DFT results

| Compound | Space group | Case | Method | Result |
|---|---|---|---|---|
| SrAg<sub>2</sub>InGe(001) | No. 44 | terminated by half a layer of Ag, with In beneath | DFT-r2SCAN | work function 4.2 eV |
| AuAl<sub>1.476</sub>In<sub>0.524</sub> | No. 225 | randomly substituted solid solution | DFT-r2SCAN | mean nearest neighbour distances (Au–Al) 2.64 Å; mean nearest neighbour distances (Au–In) 2.76 Å |
| cubic Y2O3 | - | manganese substitutional on yttrium, on the 8a site, fractional coordinates 0, 0, 0 | r²SCAN with HSE06 band edges | unpaired electrons (charge +1) 3; unpaired electrons (charge 0) 4; unpaired electrons (charge -1) 5 |
| GeSi<sub>7</sub> | No. 215 | Sb<sub>Ge</sub> defect | DFT-HSE06 | transition level above valence band (+1/0) 0.93 eV; transition level below conduction band (+1/0) 0.03 eV |